## Mg3HgTe4 [P-43m]
r²SCAN results
cell volume per atom: 34.2 Å³/atom

## CdPb3Se3Te [R3m]
revTPSS results
remark: doubtful: it relaxed to a cell whose proportions differ from the given one's by over 8%
cell volume per atom: 30.6 Å³/atom